| Formula | Space group | System | Theory | Remark | Surface formation energy [J m-2] |
|---|---|---|---|---|---|
| AlHf₂MgNi₄ | P3̄m1 | (101̄0) slab, thickness t = 10.7 Å | r2SCAN | - | 2.46 |
| Mg2Zn3S5 | Imm2 | (100) surface, 3.9 Å film | LDA+U | doubtful: it includes the strain energy of another functional's geometry | 0.55 |
| Ag₂Nb₃Se₆Te | Amm2 | (010) slab, thickness t = 10.2 Å | r2SCAN | - | 0.79 |
| InRuSc | I4mm | (110) slab, thickness t = 11.8 Å | r2SCAN | - | 1.55 |
| TiNbMo4Ru2 | R-3m | (10-10) surface, 3.8 Å film | HSE06 | doubtful: it includes the strain energy of another functional's geometry | 2.58 |
| Si₂TiW | Pmn2₁ | (100) slab, thickness t = 4.0 Å | r2SCAN | - | 2.00 |
| Cr₅W | C2/m | (110) slab, thickness t = 11.0 Å | PBEsol | - | 3.74 |
| AlN₂Sc | P3m1 | (112̄0) slab, thickness t = 6.6 Å | optB88-vdW | doubtful: it includes the strain energy of another functional's geometry | 1.83 |
| GaTiZn | P6₃/mmc | (112̄0) slab, thickness t = 4.2 Å | r2SCAN | - | 1.45 |
| CaSe₆Sn₄ | Cmm2 | (100) slab, thickness t = 8.7 Å | HSE06 | doubtful: it includes the strain energy of another functional's geometry | 0.20 |
| InLa₂Ni₂ | P4/mbm | (100) slab, thickness t = 3.8 Å | PET-OMat-S (machine-learned potential) | - | 0.89 |
| Ca3Au9Sn2 | C2/m | (010) surface, 10.4 Å film | r2SCAN | - | 0.88 |
| PdTa | P4/mmm | (110) slab, thickness t = 9.8 Å | AM05 | doubtful: it includes the strain energy of another functional's geometry | 2.73 |
| hexagonal Cl₃CsV | - | (112̄0) slab, thickness t = 7.2 Å | r2SCAN+rVV10 | not the ground state; doubtful: it includes the strain energy of another functional's geometry | 0.25 |
| AgCo₂Cu | R3m | (112̄0) slab, thickness t = 7.8 Å | HSE06 | doubtful: it includes the strain energy of another functional's geometry | 1.05 |
| Ag₂SbSeTe₂ | Cmc2₁ | (010) slab, thickness t = 10.8 Å | PBEsol | - | 0.10 |